DFT results

Calculations on substitutional Ga on the Hf site neighboring substitutional W on the Hf site in HfO4Zr in Pc, #7 (polar orthorhombic phase, Hf and Zr in alternate (001) planes, charge -1, spin 1, about C1 symmetry, nucleus: O with 1 Ga at 2.07 Å, 1 W at 2.17 Å and 2 Zr at 2.17 to 2.31 Å, 2.17 Å from the atom with the most spin) with PBEsol on HSE06 geometries yield a ¹⁷O A_iso of -1.88 MHz, a ¹⁷O anisotropic HFCC A_aniso (A∥ = A_iso + 2A_aniso) of -2.42 MHz, a ¹⁷O quadrupole coupling constant of -1.97 MHz and a net unpaired spin inside the atomic Voronoi polyhedron of 0.049 electrons.
Calculations on substitutional Mg on the Al site neighboring substitutional N on the O site in α-Al2O3 (charge +3, spin 1/2, about C1 symmetry, nucleus: O with 1 N at 1.35 Å and 3 Al at 1.97 to 2.15 Å, 1.35 Å from the atom with the most spin) with PBEsol on HSE06 geometries yield a ¹⁷O A_iso of -5.17 MHz, a ¹⁷O anisotropic HFCC A_aniso (A∥ = A_iso + 2A_aniso) of -19.7 MHz, a ¹⁷O quadrupole coupling constant of -11.4 MHz and a net unpaired spin inside the atomic Voronoi polyhedron of 0.107 electrons.